According to DFT-LDA, Ga2Al4SbPAs4 [C222, #21] (remark: doubtful: it includes the strain energy of another functional's geometry) has an energy of mixing from GaAl2PAs2 and GaAl2SbAs2 in the I-4m2 structure of 2.780 meV/atom.